First-principles data

[r²SCAN] Y2NiAg (space group P4/mmm): closest Y–Ni contact distance = 2.94 Å, closest Y–Ag contact distance = 3.13 Å
[r²SCAN] barium zinc pyrovanadate (space group P21/c): closest V–O contact distance = 1.65 Å, closest Zn–O contact distance = 1.96 Å, closest Ba–O contact distance = 2.72 Å
[r²SCAN] Co7Ta6 (space group R-3m): closest Co–Co contact distance = 2.40 Å, closest Ta–Co contact distance = 2.62 Å, closest Ta–Ta contact distance = 2.62 Å
[r²SCAN+rVV10] LaAg2CsBr6 (space group C2/m): closest Ag–Br contact distance = 2.60 Å, closest La–Br contact distance = 2.95 Å, closest Cs–Br contact distance = 3.56 Å
[r²SCAN] Ga2PtRhSr (space group P4/nmm): closest Rh–Ga contact distance = 2.48 Å, closest Pt–Ga contact distance = 2.55 Å, closest Sr–Rh contact distance = 3.26 Å
[r²SCAN] Zn2Ni2Sr3As4 (space group P-3m1): closest Ni–As contact distance = 2.38 Å, closest Zn–As contact distance = 2.50 Å, closest Sr–As contact distance = 3.12 Å, closest Sr–Ni contact distance = 3.26 Å
[r²SCAN+U] CrNaCs2O4 (space group P21): closest Cr–O contact distance = 1.69 Å, closest Na–O contact distance = 2.32 Å, closest Cs–O contact distance = 3.04 Å
[r²SCAN] Cs3AuF6 (space group P4/mnc): closest Au–F contact distance = 1.93 Å, closest Cs–F contact distance = 2.86 Å
[r²SCAN] La3RuPt2 (space group P4/mmm): closest La–Ru contact distance = 3.10 Å, closest La–Pt contact distance = 3.13 Å
[r²SCAN+rVV10] BaOHAt (space group Pnma): closest O–H contact distance = 0.97 Å, closest Ba–O contact distance = 2.61 Å, closest H–At contact distance = 3.26 Å
[r²SCAN+rVV10] ordered TlI0.25Br0.75 (space group Cmmm): closest Tl–Br contact distance = 3.27 Å, closest Tl–I contact distance = 3.43 Å
[r²SCAN] AgVF6 (space group P42/mcm): closest V–F contact distance = 1.79 Å, closest Ag–F contact distance = 2.35 Å
[r²SCAN] Zn4Ni3Mg (space group P4/mmm): closest Ni–Zn contact distance = 2.49 Å, closest Mg–Ni contact distance = 2.68 Å
[r²SCAN] Al2Rh3Nb (space group P4/mmm): closest Rh–Al contact distance = 2.55 Å, closest Nb–Rh contact distance = 2.81 Å
[r²SCAN+rVV10] Zn2CdAsI3 (space group Pm): closest Zn–As contact distance = 2.38 Å, closest Cd–As contact distance = 2.55 Å, closest Zn–I contact distance = 2.61 Å
[r²SCAN] IrZnSr2O6 (space group P-1): closest Ir–O contact distance = 1.93 Å, closest Zn–O contact distance = 2.05 Å, closest Sr–O contact distance = 2.54 Å
[r²SCAN] Pt2NiIn (space group I4/mmm): closest Pt–In contact distance = 2.76 Å, closest Pt–Ni contact distance = 2.76 Å
[r²SCAN] TaZnBa2O6 (space group Fm-3m): closest Ta–O contact distance = 1.99 Å, closest Zn–O contact distance = 2.10 Å, closest Ba–O contact distance = 2.89 Å
[r²SCAN] MgTiCo2 (space group P4/mmm): closest Mg–Co contact distance = 2.58 Å, closest Ti–Co contact distance = 2.58 Å
[r²SCAN] Au5CaSi2 (space group Immm): closest Au–Si contact distance = 2.38 Å, closest Ca–Si contact distance = 3.32 Å
[r²SCAN+rVV10] In2GaAlTe4 (space group C2): closest Al–Te contact distance = 2.64 Å, closest Ga–Te contact distance = 2.66 Å, closest In–Te contact distance = 3.21 Å
[r²SCAN] Zr11Co4Al9 (space group Cmmm): closest Zr–Co contact distance = 2.59 Å, closest Co–Al contact distance = 2.69 Å, closest Al–Al contact distance = 2.73 Å, closest Zr–Al contact distance = 2.89 Å
[r²SCAN] Mn3TlS5 (space group P-1): closest Mn–S contact distance = 2.32 Å, closest Tl–S contact distance = 3.10 Å
[r²SCAN] WV8Ta3 (space group P3m1): closest V–V contact distance = 2.47 Å, closest Ta–V contact distance = 2.86 Å, closest V–W contact distance = 2.86 Å